Simulation summary

Compound  Space group  Theory  Calculated lowest direct bandgap [eV]  Calculated Eg (with SOC) [eV]
Cs₄PCl  R3̄m  HSE06  0.91  0.49